PBEsol run on rutile TiO2 with 2 Sc for Ti and 2 F for O in 8 formula units, lowest arrangement found, stress-free, space group P1, the ideal rutile cell's axes a ≤ b (remark: not checked against measurements) finished: a-axis length = 4.648 Å, lattice parameter b = 4.650 Å, cell length c = 3.018 Å, formula-unit volume = 32.61 Å^3, maximum deviation from 90° of the angles between lattice vectors = 0.3 deg
HISS run on O vacancy–NH complex near the amorphous SiO₂/amorphous InGaZnO₄ interface (model 2), z = 0.5 Å into amorphous InGaZnO₄, with z = 0 at interface 2 (remark: one site in one model; the defect moves or rebonds away from this site; a lower structure may be missing; the passivant doesn't stay bonded at the defect; not checked against measurements) finished: Eb (positive if bound) relative to an isolated NH radical at fixed charge +2 = 1.81 eV, E_bind(NH) (relative to the isolated radical, Fermi energy at the VBM of amorphous InGaZnO₄, positive if exothermic) = 1.81 eV
LDA run on monolayer of In₂Se₃ based on the α-In₂Se₃ structure, at +1% biaxial strain, in a form that is polar, but stacked as AbBaC, on the polar form's lattice (remark: not checked against measurements) finished: relative energy with respect to the polar structure = 9.02 meV per 5-atom cell
scalar-relativistic MP2 run on Sc + Pb system (two neutral atoms in free space), lowest electronic state found, classical scattering, repulsive part of the potential, vs. center-of-mass energy (remark: not checked against measurements) finished: cross section for momentum transfer at an energy of 100 eV = 5.01 Å², cross section for momentum transfer at an energy of 300 eV = 3.04 Å², cross section for momentum transfer at an energy of 1000 eV = 1.63 Å², cross section for momentum transfer at an energy of 3000 eV = 0.856 Å²
r2SCAN+rVV10 run on polar orthorhombic (Pca21) Hf₀.₅Zr₀.₅O₂ with Mg on 3.12% of the cation sites and compensating vacancies on 1.56% of the O sites, in-plane cell vectors of the polar phase's (001) plane scaled by -3% biaxial strain, own orientation of lowest energy, one special quasi-random Zr₁₆Hf₁₅MgO₆₃ cell finished: volume/cation = 32.93 Å^3, average in-plane stress (positive = tensile, negative = compressive) = -5.6 GPa
rev-vdW-DF2 run on an adatom of O on free-standing monolayer MoS2 (2H) under 2% biaxial tension (remark: not checked against measurements) finished: binding energy of the free neutral atom to the sheet (positive if bound) = 3.69 eV
rev-vdW-DF2 run on the reaction MoO* → Mo* + O* on Mo/N-terminated β-Mo2N(001) (remark: this method missed its lab check; the saddle has no imaginary mode on a rigid slab) finished: ETS − EIS, with the adsorbed reactant as initial state = 1.17 eV
scalar-relativistic LDA run on Li + Lu system (two neutral atoms in free space), head-on approach along the lowest potential curve found, at the stated c.m. energy (remark: not checked against measurements) finished: closest-approach distance at 1000 eV = 0.3435 Å, closest-approach distance at 3000 eV = 0.2168 Å
HSE06 run on zinc-blende GaAs (F-43m), interstitial Mn (remark: a lower state may be missing; a further charge may be stable; this method missed its lab check) finished: most positive stable charge state = 2 e, lowest stable charge state = 0.00 e
LAK run on Al on Si's site in a stack of amorphous SiO₂ between TaN(001) electrodes with 4.0 more O per nm², 2.4 Å off the electrode's outermost plane at interface 1, site: 4 O, 8.0×10¹³ per cm² (remark: one site in one model; the defect moves or rebonds away from this site; includes another atom's leaving its site; only its sign was checked against measurements) finished: shift of the metal/oxide barrier for electrons (positive toward higher effective work function) = 0.39 eV
r2SCAN + defect scattering theory run on ZrSi2 (Cmcm), Co on Si's site, the 4c Si site whose nearest neighbor is Si at 2.60 Å (remark: not checked against measurements; it's magnetic in only some functionals) finished: Δρ0,avg/c in the dilute limit = 31.8 μΩ cm per at.%, residual resistivity increase per at.% of defects along [100], dilute limit = 17.3 μΩ cm per at.%, dρ_0,b/dc (c → 0) = 64.5 μΩ cm per at.%, c-axis residual resistivity per atomic percent in the dilute limit = 13.5 μΩ cm per at.%
HSE06 run on gallium- and yttrium-codoped wurtzite AlN, with 4.17% and 4.17% of cation sites occupied, respectively, unstressed single-domain crystal, disorder represented by a single Al₄₄Ga₂Y₂N₄₈ quasirandom cell (remark: not checked against measurements) finished: piezoelectric modulus e33 = 1.57 C m⁻², piezoelectric modulus e31 = -0.62 C m⁻², piezoelectric modulus e15 = -0.35 C m⁻², effective piezoelectric stress coefficient e31,f of a clamped film = -1.12 C m⁻²